DFT results

With LDA against the same mixture relaxed again, we obtain for N12 Nb7 Ti1 (space group #6) (compare: mixture) a ΔE_LDA vs. competing-phase mixture of 12 meV atom⁻¹.
Calculations on Ta3Ru8Sn5 (space group P4/mmm) (compare: mixture) with LDA against the same mixture relaxed again yield a ΔE_LDA vs. competing-phase mixture of 35 meV atom⁻¹.